DFT results

FeTi2O5 (P-1), N substituting for O (next to 2 Fe and 2 Ti), 1 in 20 by PBEsol (remark: doubtful: it relaxed to a cell whose proportions differ from the given one's by over 8%) → energy of substitution 2.80 eV
orthorhombic In3AlAsSb3 (Amm2), substitutional silicon on the aluminum site (Si_{Al}), substituted fraction x = 1/4 by PET-OMat-S (machine-learned potential) → energy of substitution 0.90 eV
D022 VPt3 (I4/mmm), Cr substituting for V, 1 in 9 by r2SCAN → energy of substitution 0.80 eV
monoclinic MgCd5SeTe5 (Pm), substitutional sulfur on the tellurium site (S_{Te}) (site 1 of 5), substituted fraction x = 1/10 by HSE06 → energy of substitution -0.22 eV
tetragonal Pt2Co2SiGe (P4mm), substitutional gallium on the silicon site (Ga_{Si}), substituted fraction x = 1/4 by PBEsol → energy of substitution 1.19 eV
orthorhombic V4MoCr3 (Pmmm), substitutional iron on the chromium site (Fe_{Cr}) (14-fold site), substituted fraction x = 1/12 by HSE06 → energy of substitution -0.57 eV
MAX-phase Mo2GaC, substitutional tungsten on the molybdenum site (W_{Mo}), substituted fraction x = 1/16 by PBEsol → energy of substitution 0.36 eV
Ti2GeN (R-3m), Ga substituting for Ge, 1 in 7 by TM (remark: doubtful: it includes the strain energy of another functional's geometry) → energy of substitution -0.08 eV
cubic MgTi3C (Pm-3m), substitutional lead on the magnesium site (Pb_{Mg}), substituted fraction x = 1/7 by r2SCAN → energy of substitution -1.14 eV
tetragonal Sr3Ni4Sb4 (I-42m), substitutional lanthanum on the strontium site (La_{Sr}), substituted fraction x = 1/9 by PET-OMAD-S (machine-learned potential) → energy of substitution -0.30 eV
tetragonal Rb2KTeH (P4/mmm), substitutional bismuth on the tellurium site (Bi_{Te}), substituted fraction x = 1/8 by r2SCAN+D4 → energy of substitution 2.65 eV
cubic BaLaAl2O6 (Fm-3m), substitutional scandium on the lanthanum site (Sc_{La}), substituted fraction x = 1/4 by r2SCAN → energy of substitution 2.09 eV